First-principles data

With transition-state theory on HSE06-D3(BJ)//r²SCAN+rVV10 with a ωB97M-V cluster correction, we obtain for the etch step (*O)3SiF + PF3(g) → (*O)2SiF2 + *OPF2 (PF3 breaking the Si-O back bond) on α-cristobalite SiO2(101) surface with 4.9 single silanols/nm² (A_cell = 1.63 nm²) (remark: r2SCAN+rVV10 missed its lab check on barriers) a log10 of the rate of crossing the barrier in s⁻¹ (from the gas at 1 Torr, per free site, 25 °C) of -30.5, a log10 of the rate of crossing the barrier in s⁻¹ (from the gas at 1 Torr, per free site, 250 °C) of -17.0, a log10 of the rate of crossing the barrier in s⁻¹ (from the gas at 1 Torr, per free site, 600 °C) of -9.5, a log10 of the rate constant of crossing the barrier in s⁻¹ (from the adsorbed state, 25 °C) of -24.1, a log10 of the rate constant of crossing the barrier in s⁻¹ (from the adsorbed state, 250 °C) of -8.8 and a log10 of the rate constant of crossing the barrier in s⁻¹ (from the adsorbed state, 600 °C) of -0.7.
With transition-state theory on ωB97M-V//r²SCAN+rVV10 with a CCSD(T) cluster correction, we obtain for the etch step (*Si)2(*SiCl)SiCl + HCl(g) → (*Si)(*SiCl)SiCl2 + *SiH (HCl breaking the Si-Si back bond) on Si(100)-(2×1) slab fully Cl-capped at the dimers, one Cl per dimer atom (1.18 nm² slab cell) (remark: r2SCAN+rVV10 missed its lab check on barriers) a log10 of the rate of crossing the barrier in s⁻¹ (from the gas at 1 Torr, per free site, 25 °C) of -26.2, a log10 of the rate of crossing the barrier in s⁻¹ (from the gas at 1 Torr, per free site, 250 °C) of -13.7, a log10 of the rate of crossing the barrier in s⁻¹ (from the gas at 1 Torr, per free site, 600 °C) of -7.0 and a log10 of the rate constant of crossing the barrier in s⁻¹ (from the adsorbed state, 25 °C) of -19.9.